Compound; Space group; Theory; Remark; Maximum zone-center phonon frequency (no LO-TO splitting) [cm-1]
Pd2RuHf3; P4/mmm; DFT (PBEsol); without LO-TO splitting; 182
Mn5Fe2Ni3; P4/mmm; r2SCAN meta-GGA; "doubtful: it relaxed to a cell whose proportions differ from the given one's by over 8%; without LO-TO splitting"; 293